Simulation summary

a mean-field microkinetic model on RPBE//rev-vdW-DF2 (worse than guessing on published processes) predicts that thermal ALD of Ru on Ru(10-15) from Ru(PhEt)(chd), then O3 (doses: 10 Pa for 2 s then 100 Pa for 10 s, with 5 s purges, PhEt: ethylbenzene, chd: 1,3-cyclohexadiene) (remark: this model missed its lab check; every site acts as a step edge in the model; the precursor already loosens a ligand as it lands; the model has no sink for the precursor's carbon, so any that stays limits growth; saturation is unsure, as dense layers rebuild the surface; unlimited, CVD-like growth from an endless supply of gas) has a net Ru growth per cycle at 300 °C of 2800 atoms/nm².